G0W0 with spin-orbit coupling gives tin disulfide [No. 166] a calculated band gap of 2.5 eV. Experimentally, SnS2 (P-3m1) has a band gap of 2.2 eV (n-type).

DFT (r2SCAN) predicts that Ti7N6 [R-3] has a density of 5.26 g/cm³, an energy above competing phases of 3 meV/atom, a cohesive energy of 6.60 eV/atom and a states at Fermi level of 0.36 per eV per atom.

DFT (r2SCAN) predicts that Pm2O3 [P-3m1] (remark: 4f moments left out) has a net magnetic moment of 0.0 μB per atom.

DFT (r2SCAN) gives Rb6Al3H4F11 [P4/mmm] a hole self-trapping energy of 0.78 eV and a depth of the self-trapped hole's level of 2.36 eV.